formula; space group; theory; remark; result
Rb₂F₁₃; P1̄; DFT-r2SCAN; -; heat of formation -0.83 eV/atom
MnNi4Cu; P21/m; DFT-r2SCAN; -; density of states at the Fermi energy 0.70 per eV per atom
CuZnF4; C2/c; DFT-r2SCAN; -; "electron effective mass along the c axis 12 mₑ; effective electron mass in the b direction 45 mₑ"
Mo2MnSnN; P4/mmm; DFT-r2SCAN; -; heat of formation -0.15 eV/atom
In₆NiLa; P4/mmm; DFT-r2SCAN; -; "modulus of elasticity in shear 29.0 GPa; Young modulus 75.7 GPa; lateral contraction ratio ν 0.31; mass per unit volume 7.58 g/cm³; hydrostatic bulk modulus 65.3 GPa; universal anisotropy factor A_U 0.27"
La₈As₃Se₅; R3̄m; r2SCAN+rVV10; -; "Bader partial charge averaged over La sites 1.60 e; Bader partial charge averaged over As sites -1.81 e; Bader partial charge averaged over Se sites -1.47 e"
CaSr₂Ba₆; P2₁/m; DFT-r2SCAN; -; heat of formation -0.05 eV/atom
Pt3Te2; C2/c; DFT-r2SCAN; -; "volume-normalised absorption cross-section of a small spherical particle in water over 400–700 nm 15 μm²/μm³; volume-normalised absorption cross-section of a small spherical particle in water over 700–1350 nm 4.6 μm²/μm³"
La4Bi2SbAs; P2/m; r2SCAN+rVV10; -; "distance between the nearest lanthanum and arsenic atoms 3.16 Å; distance between the nearest lanthanum and antimony atoms 3.23 Å; distance between the nearest lanthanum and bismuth atoms 3.26 Å"
Cu₃RbSe₂; P3̄m1; r2SCAN+rVV10; -; energy separation between the two highest valence bands 0.00 eV
Pd₈Ge; I4/mmm; DFT-r2SCAN; -; "Pd 4d partial density of states at the Fermi level per eV per Pd atom 1.18; Ge 4s partial density of states at the Fermi level per eV per Ge atom 0.21; Ge 4p partial density of states at the Fermi level per eV per Ge atom 0.20"
Mg₂SrBa; Cm; DFT-r2SCAN; -; "nearest-neighbour Mg–Mg distance 3.08 Å; distance between the nearest barium and magnesium atoms 3.76 Å; distance between the nearest strontium and magnesium atoms 3.77 Å"
Pm₂Cl₃; C2/m; r2SCAN+rVV10 shifted to the HSE06 gap; 4f levels left out; "calculated excess of the optical onset over the energy gap 0.09 eV; threshold energy for direct absorption of 10 per micrometer 1.45 eV; linear absorption coefficient (direct transitions, 589 nm) 32 per μm; ideal PCE at 0.5 μm absorber thickness (direct transitions only) 29.9 %"
AuEu₃; Pnma; DFT-r2SCAN; -; DOS at the Fermi level (SOC included) 1.13 per eV per atom
AuNi₆Cr; P4/mmm; DFT-r2SCAN; -; magnetization M 0.32 μ_B/atom
Pd₂RbO₃; R3̄m; DFT-HSE06; -; calculated energy band gap 1.87 eV